Calculations on the (001) surface plane of SnPtSe (P213, #198) (slab thickness = 12.7 Å) with PBEsol yield an electron affinity χ of 4.74 eV.

Calculations on neutral V_N in Ti3CN2 (P-3m1, #164) (24-atom supercell) with r²SCAN yield a N(E) within ~0.4 eV of E_F of 0.358 states/eV per atom.

With LDA, we obtain for the (100) surface of beta-Ga2O3 (C2/m) (12.1 Å film) an ionisation energy of 7.48 eV.

With WC, we obtain for a slab model of the (110) surface of PbInTe2 (around 13 Å thick, {100} surface in the parent cubic setting) (remark: doubtful) a N(E) within ~0.2 eV of E_F of 0.353 states/eV per atom.

Calculations on the (100) surface plane of orthorhombic bismuth selenide (slab thickness = 11.7 Å) with r²SCAN yield an ionisation energy of 5.61 eV.

With PBE+D3(BJ), we obtain for the (010) surface plane of ordered Ga0.75Al0.25As (Cm, #8) (slab thickness = 8.2 Å) an ionisation energy of 4.98 eV.

With PBE+D3(BJ), we obtain for the (100) surface plane of Cu2SrO3 (Pmmn, #59) (slab thickness = 9.9 Å) (remark: doubtful: it includes the strain energy of another functional's geometry) a specific surface energy of 1.10 J/m².

With LAK, we obtain for neutral V_Si (site 1 of 2) in SiO2 (silica) (P-1, #2) (36-atom supercell) a net magnetic moment of the simulation cell (spin only) of 4 Bohr magnetons.